Relaxed structures from a DFT study of the recoil ejection of H2O from the surface of initially bare α-quartz SiO2(0001), closed by siloxane bridges, then modified (added HF: 7.0 per nm²)

They can include metastable forms, forms that only their symmetry keeps from distorting, and reference structures, such as a clean host or a free molecule. Many lattices were held, and may come from another functional. Learned potentials proposed many of the starting structures, and made any amorphous part.

A slab (10 F, 24 H, 77 O and 35 Si atoms), relaxed in r2SCAN with the first 56 atoms held:
146
Lattice="12.8783 0 0 -6.4392 11.153 0 0 0 25.4" pbc="T T F"
O 4.898 0.035 2
H 0.004 0.703 2.009
O 0.299 1.628 2
H 8.283 2.296 2.009
O 8.578 3.221 2
H 3.683 3.89 2.009
O 3.978 4.815 2
H -0.916 5.483 2.009
O -0.621 6.408 2
H 7.363 7.076 2.009
O 7.658 8.001 2
H 2.764 8.669 2.009
O 3.058 9.595 2
H -1.836 10.263 2.009
H 6.634 0.006 2.192
H 2.035 1.599 2.192
H 10.314 3.192 2.192
H 5.714 4.786 2.192
H 1.115 6.379 2.192
H -3.484 7.972 2.192
H 4.794 9.565 2.192
O 7.541 0.274 2.441
O 2.942 1.867 2.441
O -1.658 3.46 2.441
O 6.621 5.053 2.441
O 2.022 6.647 2.441
O -2.578 8.24 2.441
O 5.701 9.833 2.441
Si 4.106 0.968 3.098
Si -0.493 2.562 3.098
Si 7.786 4.155 3.098
Si 3.187 5.748 3.098
Si -1.413 7.341 3.098
Si 6.866 8.935 3.098
Si 2.267 10.528 3.098
O 9.677 0.513 3.697
O 5.077 2.107 3.697
O 0.478 3.7 3.697
O 8.757 5.293 3.697
O 4.157 6.887 3.697
O -0.442 8.48 3.697
O -5.042 10.073 3.697
O -0.869 1.538 4.291
O 7.41 3.131 4.291
O 2.81 4.724 4.291
O -1.789 6.317 4.291
O 6.49 7.911 4.291
O 1.891 9.504 4.291
O -2.709 11.097 4.291
Si 10.744 0.739 4.89
Si 6.144 2.333 4.89
Si 1.545 3.926 4.89
Si -3.054 5.519 4.89
Si 5.225 7.113 4.89
Si 0.625 8.706 4.89
Si -3.974 10.299 4.89
O 6.623 0.93 5.519
O 2.033 2.536 5.549
O 10.321 4.118 5.51
O 5.705 5.712 5.524
O 1.111 7.308 5.522
O -3.482 8.897 5.509
O 4.794 10.485 5.504
O 1.771 0 6.075
O 10.05 1.585 6.081
O 5.461 3.181 6.087
O 0.842 4.781 6.074
O 9.13 6.373 6.085
O 4.49 7.946 6.057
O -0.064 9.56 6.087
Si 1.734 1.469 6.735
Si 10.011 3.071 6.701
Si 5.411 4.662 6.719
Si 0.815 6.258 6.716
Si -3.79 7.863 6.716
Si 4.449 9.427 6.679
Si -0.112 11.042 6.721
O 8.553 3.334 7.334
O 2.979 9.701 7.279
O 4.89 0.146 7.403
O 0.277 1.725 7.381
O 3.961 4.879 7.387
O -0.623 6.523 7.392
O 7.648 8.152 7.374
O 7.435 0.093 7.888
O 2.83 1.63 7.915
O -1.78 3.247 7.883
O 6.523 4.863 7.879
O 1.929 6.43 7.875
O -2.68 8.039 7.876
O 5.503 9.557 7.881
Si -0.483 2.555 8.539
Si 7.833 4.173 8.509
Si 3.214 5.727 8.544
Si -1.386 7.364 8.541
Si 6.853 8.956 8.533
Si 2.305 10.526 8.49
Si 4.132 0.958 8.578
O 9.758 0.456 9.115
O 0.473 3.704 9.149
O 8.82 5.279 9.133
O 4.196 6.85 9.144
O -5.117 10.165 9.084
O 5.085 2.138 9.178
O -0.419 8.508 9.157
O 7.434 3.176 9.719
O 6.493 7.932 9.738
O 1.93 9.517 9.699
O -0.879 1.59 9.77
O 2.786 4.763 9.77
O -1.783 6.383 9.762
O -2.611 11.134 9.809
H -5.439 10.604 9.886
Si 10.847 0.605 10.304
Si 6.241 2.278 10.278
Si 1.565 3.881 10.321
Si 5.259 7.104 10.335
Si 0.715 8.661 10.28
Si -3.041 5.581 10.352
F 6.834 0.869 10.69
F 2.172 2.468 10.719
F 1.261 7.235 10.701
F 5.802 5.696 10.843
O 5.133 10.431 10.809
O -2.482 4.326 11.174
H 4.754 9.64 11.244
F 9.019 6.538 11.347
O -2.726 8.993 11.325
Si -2.99 10.564 11.252
F 10.085 1.298 11.521
H -3.39 8.318 11.511
F 5.707 2.906 11.627
O 0.925 4.555 11.649
O 4.592 7.905 11.57
F 0.17 9.318 11.599
F -4.495 10.913 11.632
H -0.04 4.569 11.73
H 9.768 3.877 11.801
H 3.908 7.415 12.106
F 4.336 0.177 12.313
H 2.101 5.991 12.45
H 8.692 2.27 12.674
O 8.631 3.221 12.845
H 7.693 3.451 12.792
O 2.834 6.433 12.915
H 3.201 5.774 13.517
